Computed values

r²SCAN predicts that GaHfTe (P4/nmm) has a shear modulus G of 58 GPa and an elastic modulus of 144 GPa.